Computed values

With rev-vdW-DF2//r2SCAN+rVV10, we obtain for the reaction SiH(NMe2)3 → SiH(NMe2)2* + NMe2* (dissociative adsorption) on bare α-Al2O3(0001) (1.37 nm² cell) (remark: r2SCAN+rVV10 missed its lab check on barriers) an activation energy E_a measured from the adsorbed state of 0.46 eV and an energy of the activated complex with the isolated reactants taken as zero of -1.80 eV. Calculations on the reaction Co(C5H5)(CO)* → Co(C5H5)* + CO* (further dissociation; following CoCp(CO)2 → Co(C5H5)(CO)* + CO*; the grafted Co is bonded to three Al of the surface) on bare Al(111) (1.10 nm² cell) with RPBE//r2SCAN+rVV10 (remark: not checked against measurements) yield an energy barrier of 0.64 eV and a reverse activation energy of 0.23 eV. Calculations on the reaction Si-H + H2 → Si-H + H2 of one molecule with one Si-H bond in amorphous hydrogenated silicon carbonitride (a-SiCN:H) containing 21 at.% hydrogen (Si46N32C26H28 model) (for the bond with the lowest-lying transition state identified) with PBE0-D3(BJ) on r2SCAN+rVV10 geometries (remark: barely checked against measurements; the glass is a bond-switching model; this glass's gap and easiest reactions may be those of defects; probably about 0.2 eV too low, to judge by coupled cluster on molecules) yield an E_act with respect to the molecule's most favorable state next to the bond of 2.28 eV. Calculations on the etch step (*Ge)2(*GeBr)GeBr + MeOH(g) → (*Ge)2(*GeBr)Ge(OCH3) + HBr(g) (MeOH replacing Br) on (100) germanium with a 2×1 dimer reconstruction and every dimer atom singly Br-terminated (1.28 nm² surface cell) with RPBE//r2SCAN+rVV10 (remark: r2SCAN+rVV10 missed its lab check on barriers; the saddle may be that of another motion) yield an E_a (from the adsorbed state) of 1.54 eV, a transition-state energy minus the sum of the isolated reactant energies of 1.61 eV, a reverse barrier from the adsorbed products of 0.72 eV and an overall activation energy (maximum energy rise from any state to any later state, desorption included) of 1.61 eV. Calculations on the reaction O-H* + O-Zn(OH)* → (O)2Zn* + H2O (condensation; following O-H* + ZnMe2 → O-ZnMe* + CH4 and then O-ZnMe* + H2O → O-Zn(OH)* + CH4; the grafted Zn is bonded to one O and one OH of the surface) on hydroxylated wurtzite ZnO(0001) with 5.6 bridging OH/nm² (1.08 nm² surface cell) with HSE06-D3(BJ)//r2SCAN+rVV10 (remark: not checked against measurements; may be largely strain; the polar slab has an unscreened field) yield an energy barrier of 1.20 eV, a reverse barrier from the adsorbed products of -0.01 eV and an overall activation energy, largest rise from any state to a later one, with desorption included of 2.02 eV. Calculations on the ligand transfer F* + TiBr4 → Br* + TiFBr3, which hands Br to a top Zr atom (originally bonded to 6 F) on (100) surface of β-ZrF4 (1.54 nm² surface cell) with RPBE//r2SCAN+rVV10 (remark: r2SCAN+rVV10 missed its lab check on barriers; a higher saddle may lie on the way; the saddle may be that of another motion) yield an E_a from the adsorbed state of 0.14 eV, a relative energy of the transition state, with the separated reactants as zero of 1.04 eV and a reverse barrier from the adsorbed products of -0.07 eV. With rev-vdW-DF2//r2SCAN+rVV10, we obtain for the reaction O-InEt2* + H2O → O-InEt(OH)* + C2H6 (co-reactant's ligand exchange; following O-H* + InEt3 → O-InEt2* + C2H6; the grafted In is bonded to one O and one OH of the surface) on hydroxylated rutile-phase SnO2(110) bearing 4.7 terminal and 4.7 bridging OH groups per nm² (1.29 nm² surface cell) (remark: r2SCAN+rVV10 missed its lab check on barriers; a higher saddle may lie on the way; sensitive to the slab's thickness) an E_a from the adsorbed state of 0.99 eV, a ΔE‡ measured from the infinitely separated reactants of 0.25 eV and a reverse barrier from an intermediate of 1.74 eV. With RPBE//r2SCAN+rVV10, we obtain for the etch step Cl(g) → Cl (on the site's own Si), with the surface's Ge-Si parted (the first reaction of Cl• near the Si-Si back bond of (*Ge)(*Si)SiCl2; once the site has reacted with 1 Cl2) on Si0.5Ge0.5(100)-(2×1), with one Cl on each dimer atom (1.22 nm² cell) (remark: r2SCAN+rVV10 missed its lab check on barriers; another bond may react more easily; includes the strain of a crowded layer; its electronic state is in doubt; one random arrangement of the alloy; semilocal DFT tends to lower or remove radicals' barriers; the etchant has already bound at the start; the saddle may be that of another motion) a transition-state energy relative to the initial state of the path of 0.16 eV. With r2SCAN+rVV10, we obtain for the reaction W(CO)5* → W(CO)4* + CO* (further dissociation; following W(CO)6 → W(CO)5* + CO*; the grafted W is bonded to three Co of the surface) on clean (0001) surface of Co (0.84 nm² surface cell) (remark: not checked against measurements; the saddle may be that of another motion) an E_act, measured from the start of the reaction coordinate of 0.42 eV and a reverse activation energy of 0.00 eV. With RPBE//r2SCAN+rVV10, we obtain for the reaction C (second layer) + Si (top layer) → C (top layer) + Si (second layer) (direct exchange between the top two layers; the two bonded atoms swap places directly, with no adatom or vacancy to help) on clean Si(001)-2×1, strained by +1.5% in its plane (2.44 nm² cell) (remark: not checked against measurements; the reference surface relaxed to a lower form) a kinetic barrier, largest minimum-to-TS energy rise of 1.63 eV and a back-reaction barrier (largest minimum-to-saddle climb) of 2.09 eV. With RPBE//r2SCAN+rVV10, we obtain for the ligand transfer F* + HI → I* + HF, which hands I to a top La atom (originally bonded to 9 F) on LaF3(0001) slab (1.33 nm² surface cell) (remark: r2SCAN+rVV10 missed its lab check on barriers; a higher saddle may lie on the way; a lower path may exist; other bonds change too; the saddle may be that of another motion) an E_a from the adsorbed state of 0.10 eV, a relative energy of the transition state, with the separated reactants as zero of 0.30 eV and a reverse barrier from the adsorbed products of 0.32 eV. With rev-vdW-DF2//r2SCAN+rVV10, we obtain for the reaction PH2C(CH3)3(g) → PHC(CH3)3* + H* (dissociative adsorption; PHC(CH3)3 goes to the Ga atom and H to the As atom) at the two atoms of one dimer (bare Ga and bare As) on clean GaAs(001)-c(4×4)α (the dimer is the middle one of its block, 1.28 nm² cell) (remark: r2SCAN+rVV10 missed its lab check on barriers) an E_a from the adsorbed state of 1.43 eV, a ΔE‡ measured from the infinitely separated reactants of 0.33 eV and a reverse activation energy of 0.82 eV. With rev-vdW-DF2//r2SCAN+rVV10, we obtain for the reaction Co(C5H5)(CO)* → Co(C5H5)* + CO* (further dissociation; following CoCp(CO)2 → Co(C5H5)(CO)* + CO*; the grafted Co is bonded to three Cu of the surface) on clean (111) surface of Cu (0.88 nm² surface cell) (remark: not checked against measurements) an energy barrier of 1.11 eV and a reverse activation energy of 0.13 eV. Calculations on the ligand transfer F* + In(CH3)3 → CH3* + InF(CH3)2, which hands CH3 to a top Hf atom (originally bonded to 5 F and 3 O) on fluorinated m-HfO2(-111) with 18.3 F/nm² (1.31 nm² surface cell) with ωB97M-V//r2SCAN+rVV10 (remark: r2SCAN+rVV10 missed its lab check on barriers; a barrierless path may exist; a lower path may exist; the starting site has a lower form; the surface is metastable, as it has a lower form) yield an E_a from the adsorbed state of 0.54 eV, a relative energy of the transition state, with the separated reactants as zero of -0.12 eV and a reverse barrier from the adsorbed products of 0.75 eV. Calculations on the reaction As-As + H2 → As-H + H-As of one molecule with one As-As bond in amorphous-phase As2Se3 (for the bond with the lowest-lying transition state identified) with rev-vdW-DF2 on r2SCAN+rVV10 geometries (remark: barely checked against measurements; a learned potential made the glass; probably about 0.2 eV too low, to judge by coupled cluster on molecules) yield an E_act with respect to the molecule's most favorable state next to the bond of 1.46 eV. With ωB97M-V//r2SCAN+rVV10, we obtain for the reaction In(CH3)2* → InCH3* + CH3* (decomposition of an adsorbed fragment; the group's CH3 moves to a surface In atom that is three or more bonds from its site, and its In atom bonds to a surface In atom that is bonded to its site) at two bonded surface atoms (In-CH3 and As-In(CH3)2) on otherwise clean InAs(110) surface (1.57 nm² surface cell) (remark: r2SCAN+rVV10 missed its lab check on barriers) an energy barrier of 0.75 eV and a reverse activation energy of 0.17 eV. Calculations on the reaction O-H* + O-SnMe(NMe2)2* → (O)2SnMe(NMe2)* + HNMe2 (later ligand exchange; following O-H* + SnMe(NMe2)3 → O-SnMe(NMe2)2* + HNMe2; the grafted Sn is bonded to one O of the surface) on a-SiO2 slab with a surface OH concentration of 4.1 per nm² (1.45 nm² supercell) with RPBE//r2SCAN+rVV10 (remark: r2SCAN+rVV10 missed its lab check on barriers; a higher saddle may lie on the way; one patch of a glass that a learned potential made) yield an energy barrier of 0.21 eV, a reverse barrier from the adsorbed products of 0.57 eV and an overall activation energy (maximum energy increase from any state to any later state, including desorption) of 0.23 eV. Calculations on the reaction N-H* + Ta(OEt)5 → N-Ta(OEt)4* + EtOH (first ligand exchange) on β-Si3N4(0001) surface with 6.0 NH2/nm² and 6.0 NH/nm² (1.50 nm² supercell) with HSE06-D3(BJ)//r2SCAN+rVV10 (remark: r2SCAN+rVV10 missed its lab check on barriers) yield an activation energy E_a measured from the adsorbed state of 0.84 eV, an energy of the activated complex with the isolated reactants taken as zero of -0.65 eV, a reverse barrier from the adsorbed products of 0.20 eV and an overall activation energy (maximum energy increase from any state to any later state, including desorption) of 1.05 eV. With r2SCAN+rVV10, we obtain for the reaction C2H5* + H* → C2H6(g) (recombinative desorption) at two top atoms that face each other across a trough (In-C2H5 and P-H) on otherwise clean InP(110) surface (1.47 nm² surface cell) (remark: this method missed its lab check on barriers) an energy barrier of 0.98 eV and a reverse barrier from the adsorbed products of 1.76 eV. With r2SCAN+rVV10, we obtain for the reaction O-In(acac)2* + H2O → O-In(OH)(acac)* + Hacac (co-reactant's ligand exchange; following O-H* + In(acac)3 → O-In(acac)2* + Hacac; the grafted In is bonded to one O and two OH of the surface) on OH-terminated β-Ga2O3(010) with 5.8 terminal OH/nm² plus 5.8 bridging OH/nm² (1.37 nm² surface cell) (remark: this method missed its lab check on barriers; a higher saddle may lie on the way; a lower path may exist; the barrier may be largely the molecule's release from another site; the reference surface relaxed to a lower form) an E_a from the adsorbed state of 1.67 eV, a ΔE‡ measured from the infinitely separated reactants of 0.64 eV and a reverse barrier from an intermediate of 0.50 eV. With r2SCAN on r2SCAN+rVV10 geometries, we obtain for the reaction S-S + NH3 → S-NH2 + H-S of one molecule with one S-S bond in amorphous-phase GeS2 (at one 2.05 Å bond picked for a low transition state and for a low product, with the attacked S bonded to 1 S and 1 Ge, and the leaving S to 1 S and 1 Ge at an angle of 104° to the bond) (remark: barely checked against measurements; a learned potential made the glass; other bonds change too; probably about 0.2 eV too low, to judge by coupled cluster on molecules; includes the molecule's move from another atom, where it may react more easily) an E_act with respect to the molecule's most favorable state next to the bond of 2.01 eV. Calculations on the ligand transfer F* + Ga(CH3)3 → CH3* + GaF(CH3)2, which hands CH3 to a top Sn atom (originally bonded to 6 F) on SnF4(001) (1.65 nm² cell) with RPBE//r2SCAN+rVV10 (remark: r2SCAN+rVV10 missed its lab check on barriers; its electronic state is in doubt) yield an E_a from the adsorbed state of 0.73 eV. With rev-vdW-DF2//r2SCAN+rVV10, we obtain for the etch step *TiF + HCl(g) → *TiF-Cl + H (on 1 O) (HCl splitting its H-Cl bond) on fluorinated anatase TiO2(001) carrying 4.7 atop F per square nanometre (1.28 nm² surface cell) (remark: not checked against measurements; a higher saddle may lie on the way; the saddle covers only a later part of the step) an E_a from the adsorbed state of 0.33 eV, a relative energy of the transition state, with the separated reactants as zero of 0.01 eV and an overall activation barrier (maximum energy increase from any state to a subsequent one) of 0.33 eV. Calculations on the etch step (*Si)SiF3 + Cl(g) → *Si• + SiClF3(g) (Cl• breaking the last Si-Si back bond; once the site has reacted with 2 F2) on Si(110) covered by 1 ML F (one per top Si atom) (1.25 nm² surface cell) with r2SCAN+rVV10 (remark: this method missed its lab check on barriers; a barrierless path may exist; semilocal DFT tends to lower or remove radicals' barriers) yield an E_a from the adsorbed state of 0.21 eV, a reverse barrier from the adsorbed products of 3.72 eV and an overall energy barrier, desorption included (largest energy rise from any state to any later state) of 0.38 eV.